Calculated properties

compound & observed & method & ΔH$_{f}$ [eV per atom] \\
\hline
alpha-cristobalite germanium(IV) oxide & GeO2 (amorphous): formation enthalpy -128.4 kcal/mol (298 K) & r2SCAN meta-GGA & -1.75 \\